DFT results

| Crystal | Space group | Case | Method | Remark | Result |
|---|---|---|---|---|---|
| amorphous InGaZnO4 of low density (5.53 g/cm³) | - | Ga atom (bonded to 4 O; 3.85 Å from the defect) (the lower in coupling of 2 such) at interstitial H (charge -1; as a hydroxyl; nearest metals Ga at 2.4 Å, Ga at 2.5 Å, Zn at 2.5 Å, Zn at 2.7 Å and In at 2.9 Å) | HSE06 on r²SCAN geometries | such values missed their lab check; a learned potential made the glass; metals trap two of the electrons, and in HSE06 such forms are almost never as stable as charge +1; includes a lasting rearrangement of the glass | quadrupole coupling C_Q of ⁷¹Ga 12.9 MHz |
| quartz (SiO$_2$) | P3$_2$21 | Pt$_\text{Si}$, charge +1, spin 1/2, about C2 symmetry, nucleus: Si with 4 O at 1.60 to 1.62 Å, 5.63 Å from the atom with the most spin, mean of 2 alike | DD-PBE0 on HSE06 geometries | the ground state is unsure | net spin on the atom (in its Voronoi cell) 0.000 electrons |